r²SCAN run on VCrPt4 (Pmmm), +3% uniaxial strain along [010] (remark: doubtful) finished: total magnetic moment per atom = 0.3 μB/atom
PBEsol run on GeCu2O4 (Fddd), +2% biaxial strain in the (110) plane (remark: doubtful: it relaxed to a cell whose proportions differ from the given one's by over 8%) finished: total magnetic moment per atom = 0.0 μB/atom
r²SCAN+rVV10 run on FeCo3Mn4 (Im-3m) (remark: doubtful) finished: total magnetic moment per atom = 1.9 μB/atom
N12 run on WCu3 (Pm-3m) finished: total magnetic moment per atom = 0.0 μB/atom